Simulation summary

Hf on In's site next to Li on Zn's site in InGaZnO4 (P2/m) (with its cations ordered, in its lowest form at each charge) was studied in HSE (remark: the pair may not be bound; the supercell may bias an open shell's anisotropy; not checked against measurements), where its thermodynamic transition level ε(+2/+1) relative to the valence band maximum at a hydrostatic volumetric strain of -1.5% equals 0.038 eV, its thermodynamic transition level ε(+2/+1) relative to the valence band maximum at a hydrostatic volumetric strain of +1.5% equals 0.174 eV, its defect level E(+2/+1) − Ev, (001) biaxial strain of -2% equals 0.241 eV, its Fermi level above EV at which the stable charge state changes between +2 and +1, at -1% strain under uniaxial stress along [100] equals 0.113 eV and its Fermi level above EV at which the stable charge state changes between +2 and +1, at +1% strain under uniaxial stress along [100] equals 0.102 eV.